Simulation summary

monoclinic ordered Hf0.5Ti2.5C (space group Pm) | PBEsol (remark: doubtful) | average distance from the Hf site to its 2 nearest neighbors: 2.226 angstrom